Simulation summary

With rev-vdW-DF2, we obtain for ZrSSe on SnS2 with the Se plane at the interface (Se-Zr-S upward), midway between AbC AcB and AbC BaC stacking (sites lettered from the bottom, anions in capitals, strained to a common lattice) (remark: not checked against measurements; sensitive to the choice of valence shells) an energy referenced to the AbC AcB stacking order of 10.23 meV per unit cell and an interlayer spacing d (between the facing atomic planes) of 3.110 Å.